First-principles data

[ωB97X-D3(BJ)] first-order saddle point on the gas-phase protolysis pathway from Rh(CH3O)2F4 + CH3OH to Rh(CH3O)3F3 + HF, on the quartet potential energy surface: breaking Rh–F bond length = 3.25 angstrom, Mayer bond order (MBO) of the Rh–F bond being broken = 0.05, breaking H–O bond length = 1.66 angstrom, Mayer bond order (MBO) of the H–O bond being broken = 0.12, Rh···O separation in the nascent bond = 3.10 angstrom, Mayer's bond order for the nascent rhodium-oxygen bond = 0.05